compound	case	functional	remark	initial-state In 1s core-level binding energy shift relative to the In average in the defect-free film [eV]	initial-state chemical shift of the In 1s XPS binding energy from the same atom's defect-free value [eV]
a-InGaZnO4	In atom (bonded to 6 O; 2.51 Å from the defect) at interstitial H (charge -1; as a hydroxyl; nearest metals In at 2.5 Å, In at 2.5 Å, In at 2.6 Å, Zn at 2.9 Å and Ga at 3.1 Å)	r²SCAN	not checked against measurements; a learned potential made the glass; metals trap two of the electrons, and in HSE06 such forms are almost never as stable as charge +1; includes a lasting rearrangement of the glass; without the cell's charged background, about 0.2 eV higher per unit of positive charge; with the core hole its sign may differ	0.21	0.55